Calculated properties

c-zirconium dioxide, at a pressure of 9 GPa by DFT-PBEsol => harmonic mean of the directional hole effective masses 0.697 m_e
MgBi2TiO6 [No. 146], (0001)-plane biaxial strain: +0.8% by DFT (LDA) (remark: doubtful) => harmonic mean of the directional hole effective masses 1.453 m_e
Al4GeO8 [No. 12] by DFT (r2SCAN) => harmonic mean of the directional hole effective masses 4.421 m_e
MgPb2S2Se [No. 44], (100)-plane biaxial strain: +1.5% by optB86b-vdW (remark: doubtful) => harmonic mean of the directional hole effective masses 0.348 m_e
zirconium tetrabromide (ZrBr4) [No. 13], (001)-plane biaxial strain: -1.5% by optB86b-vdW (remark: doubtful) => harmonic mean of the directional hole effective masses 1.176 m_e
PbSrZr2O6 [No. 38] by DFT (r2SCAN) (remark: doubtful) => harmonic mean of the directional hole effective masses 1.511 m_e
WSSe, two-dimensional crystal, in-plane uniaxial ε = +2%, ⊥ shortest lattice translation by GFN1-xTB (tight binding) => harmonic mean of the directional hole effective masses 0.741 m_e, E_strain 3.946 meV per atom, uniaxial membrane stress (negative in compression) 2.032 N/m
PbZnI4 [No. 156] by optB88-vdW+U => harmonic mean of the directional hole effective masses 0.711 m_e